DFT results

chalcopyrite CdSiAs2, +1% biaxial strain in the (100) plane / HISS / V/N 23.8 Å3/atom
Cr3Si-type Nb3Rh, +1% uniaxial strain along [110] / optPBE-vdW / DOS within ~0.2 eV of EF 0.813 states/eV per atom / energy relative to the unstrained structure 0.873 meV/atom / uniaxial stress σ (positive in tension) 1.871 GPa